First-principles data

Crystal & Symmetry & Case & Method & Remark & Isotropic hyperfine coupling constant of ¹⁷⁷Hf [MHz] & ¹⁷⁷Hf dipolar HFC A_dip (A∥ = A_iso + 2A_dip) [MHz] \\
\hline
monoclinic HfO2 & - & S replacing O paired with interstitial Cu, charge +2, spin 1/2, on the O site with 3 Hf at a mean 2.08 Å, about C1 symmetry, nucleus: Hf with 7 O at 2.06 to 2.21 Å and 1 Cu at 2.61 Å, 2.61 Å from the atom with the most spin & DD-PBE0 on HSE06 geometries & hardly checked against measurements for such a metal; the isotropic part lacks core polarization & -4.61 & -0.24 \\
HfZrO4 & Pc & Sc on Hf's site next to interstitial H, polar orthorhombic phase, Hf and Zr in alternate (001) planes, charge +1, spin 1/2, about C1 symmetry, nucleus: Hf with 7 O at 2.02 to 2.26 Å, 2.26 Å from the atom with the most spin & HSE06 hybrid DFT & the isotropic part lacks core polarization & -14.9 & -0.60 \\
zircon-type HfSiO4 & - & La replacing Hf paired with Ti replacing Hf, charge +1, spin 1, about C1 symmetry, nucleus: Hf with 8 O at 2.04 to 2.29 Å, 8.56 Å from the atom with the most spin & HSE06 hybrid DFT & the isotropic part lacks core polarization & -9.01 & -0.30 \\
theta-Al2O3 & - & Hf replacing Al paired with interstitial H, charge +1, spin 1/2, on the Al site with 6 O at a mean 1.93 Å, about Cs symmetry, nucleus: Hf with 6 O at 2.02 to 2.22 Å and 1 H at 2.48 Å, part of the defect, 2.48 Å from the atom with the most spin & DD-PBE0 on HSE06 geometries & hardly checked against measurements for such a metal; this charge is never the stable one; the orbital term is left out, and may be large; the isotropic part lacks core polarization & 124 & 7.49 \\